Calculated properties

Crystal; Symmetry; Method; Calculated E_gap [eV]
SrAgTeF; No. 129; DD-r²SCANH with spin-orbit coupling; 2.6